When ZrTiN2 in P4/mmm, tetragonal is calculated with GGA-PBE, the mean density of states in a window of roughly ±0.2 eV centred on E_F is 0.433 states/eV per atom, the average band velocity magnitude at E_F is 7.032 10⁵ m/s and the ΔE relative to P2/m is 22.70 meV atom⁻¹.
When CeRu2Si2 in I4/mmm (-3% uniaxial strain along [100]) is calculated with GGA-PBE (remark: doubtful), the mean density of states in a window of roughly ±0.2 eV centred on E_F is 1.091 states/eV per atom and the electron spin polarization in an energy window around E_F is 27.05 %.
We ran vdW-DF-C09 on GaSbCl in P-3m1, trigonal and found that its mean density of states in a window of roughly ±0.2 eV centred on E_F is 0.364 states/eV per atom.
When NiAs-type titanium monosulphide (-0.5% [0001] uniaxial strain) is calculated with optB88-vdW, the mean density of states in a window of roughly ±0.2 eV centred on E_F is 0.647 states/eV per atom and the average band velocity magnitude at E_F is 2.640 10⁵ m/s.